First-principles data

When cubic Ga6Sr4O12Te (space group I-43m, no. 217) is calculated with GGA-PBEsol, the shear modulus (Hill average) is 19.36 GPa, the Young's modulus (Hill average) is 53.65 GPa, the elastic constant C11 is 95.35 GPa, the elastic constant C12 is 69.80 GPa and the elastic constant C44 is 25.57 GPa.
When trigonal ordered Ba0.5Ca0.5LiZn (space group P-3m1, no. 164) is calculated with PET-MAD-S 1.6 (machine-learned potential), the shear modulus (Hill average) is 8.98 GPa, the Young's modulus (Hill average) is 23.91 GPa, the elastic constant C11 is 37.73 GPa, the elastic constant C12 is 19.14 GPa, the elastic constant C13 is 17.12 GPa and the elastic constant C33 is 31.53 GPa.